DFT results

r2SCAN predicts that Hf2Co3As in P63/mmc has a magnetic moment of 0.00 μB per atom.
r2SCAN predicts that Nb4As3 in Cmcm has a magnetic moment of 0.00 μB per atom.
r²SCAN+rVV10 predicts that GeV2S7 in P-1, no. 2 (remark: the magnetic order is undecided) has a magnetic moment of 0.20 μB per atom.
r²SCAN+rVV10 predicts that Au2PtO5 in P21/c, no. 14 has a magnetic moment of 0.00 μB per atom.
r²SCAN+rVV10 gives WO7N2 in P-4, no. 81 a magnetic moment of 0.00 μB per atom.
r2SCAN gives Zr2Lu2O7 in Amm2, no. 38 a magnetic moment of 0.00 μB per atom.
r2SCAN gives Al2MgSe4 in C2/m, no. 12 a magnetic moment of 0.00 μB per atom.
r²SCANh gives SrNa2Ge in Fm-3m, no. 225 a magnetic moment of 0.00 μB per atom.
r²SCAN+rVV10 predicts that BiRuTaO7 in Pnma has a magnetic moment of 0.00 μB per atom.
r²SCAN+U gives CdCuO2 in C2/c, no. 15 a magnetic moment of 0.00 μB per atom.
r²SCAN+U predicts that Ti3SiO6 in P4/nmm, no. 129 has a magnetic moment of 0.00 μB per atom.
r²SCAN+rVV10 predicts that alpha-B2O3 in P3121 has a magnetic moment of 0.00 μB per atom.
HSE06 gives Re2Ti2Ba5O13 in Cmcm, no. 63 (remark: the magnetic order is undecided) a magnetic moment of 0.00 μB per atom.
r2SCAN predicts that Hf3Ti2N6 in C2/m has a magnetic moment of 0.00 μB per atom.
r²SCAN+U gives MoMn2O6 in Pbcn, no. 60 a magnetic moment of 0.89 μB per atom.
r2SCAN predicts that Ni5Hf2N in Pmma, no. 51 has a magnetic moment of 0.00 μB per atom.